| compound | case | functional | remark | result |
|---|---|---|---|---|
| (101) surface of α-cristobalite SiO₂ with 4.9 F/nm² | etch step (*O)SiF3 + Cl(g) → *O• + SiClF3(g) (Cl• breaking the last Si-O back bond, from the Si side; once the site has reacted with 2 HF), 1.63 nm² slab cell | HSE06-D3(BJ)//r2SCAN+rVV10 with a CCSD(T) cluster correction | not checked against measurements; without the halogen atom's spin-orbit coupling | adsorption energy E_ads prior to reaction, with negative values for exothermic adsorption -0.16 eV; E_rxn, isolated reactants to isolated products 1.64 eV; final-state energy before desorption, relative to the separated reactants 1.27 eV |
| H-covered Ge(111) with one adatom bound to each topmost Ge | etch step (*Ge)3GeH + N2O(g) → (*Ge)2GeH-O-*Ge + N2(g) (N2O inserting O into the Ge-Ge back bond), A_cell = 1.25 nm² | RPBE//r2SCAN+rVV10 | not checked against measurements | adsorption energy ΔE_ads of the unreacted species (more negative = more strongly bound) 0.07 eV; E(separated products) − E(separated reactants) -1.63 eV; adsorbed product complex energy with respect to the isolated reactants -1.59 eV; energy required to desorb the volatile reaction product -0.04 eV |
| Si(111) with every top Si atom bearing a single F | etch step (*Si)3SiF + NF3(g) → (*Si)2SiF2 + *Si(NF2) (NF3 breaking the Si-Si back bond), 1.15 nm² slab cell | RPBE//r2SCAN+rVV10 | not checked against measurements | adsorption energy E_ads prior to reaction, with negative values for exothermic adsorption 0.18 eV; reaction energy relative to the separated reactants, at the most favorable site found 0.08 eV |